DFT results

TiNiSi-type ScRuSi by DFT-r2SCAN => shear modulus 58 GPa, Young's modulus 154 GPa
Li$_4$CoFe$_3$O$_8$ (space group R$\bar{3}$m) by r2SCAN+U => volume 9 Å³/atom
Cs$_3$ThO$_3$I (space group P6$_3$/m) by DFT-HSE06 => calculated band gap 3.0 eV
Cu$_2$ThSe$_3$ (space group Cmcm) by DFT-HSE06 => calculated band gap 2.0 eV
NaCr$_2$F$_6$ (space group Pmn2$_1$) by DFT-r2SCAN => largest atomic moment 2.84 μB, magnetisation 0.72 T, size of the spin polarisation at Fermi level 100 %, lead of parallel spins over the best other order 10 meV per magnetic atom
MoOF$_2$ (space group Cc) by r2SCAN+U => calculated band gap 0.7 eV
Na$_2$SnGeF$_6$ (space group Pm) by rev-vdW-DF2 => density 3.56 g/cm³, energy above competing phases 46 meV/atom
MnNiGa (space group P$\bar{6}$2m) by DFT-r2SCAN => formation energy -0.3 eV/atom